RPBE at r2SCAN's lattice run on diamond cubic Si in Fd-3m, B on Si's site next to interstitial Cu, charge 0, C3v symmetry, local vibrational mode: the only one found about its light atoms (remark: further local modes may be missing) finished: harmonic frequency calculated in the 64-atom host supercell with one k-point = 671 cm^-1